According to r2SCAN+U, Zn3VO5 (Pca21) has a formation energy from the elements of -1.9 eV per atom.
According to r²SCAN, Ti2Mn2CoSn (P-3m1) has a theoretical VBM–CBM gap of 0.0 eV.
According to r²SCAN, La2YCuO5 (P21/m) has a theoretical VBM–CBM gap of 2.1 eV.
At the r²SCAN level, BaFe4O7 (Pmmn) shows a modulus of elasticity in shear of 36 GPa and a Young's modulus of 97 GPa.